DFT results

Task: estimate the HSE06 on r2SCAN+rVV10 geometries result for a 6-layer stack of WS2 in AbA BcB CaC BcB CaC AbA stacking (sites lettered from the bottom, anions in capitals) (remark: not checked against measurements).
Answer: contribution of layer 5 from the bottom to the conduction band minimum 0.00 % and contribution of layer 6 from the bottom to the conduction band minimum 0.00 %

Task: estimate the HSE06 on r2SCAN+rVV10 geometries result for a 6-layer stack of BN in Ab Bc Ca Ab Ca Bc stacking (bottom-up stacking notation, uppercase anions) (remark: not checked against measurements).
Answer: contribution of layer 5 from the bottom to the conduction band minimum 15 % and contribution of layer 6 from the bottom to the conduction band minimum 5 %